Computed values

With DFT (r2SCAN), we obtain for Sc6In2CN (P4/mmm) (+2.25% shear strain between [110] and [001]) a density of states within about 0.2 eV of the Fermi level of 0.370 states/eV per atom, an energy relative to the unstrained cell of 2.582 meV/atom and a shear stress of 2.006 GPa.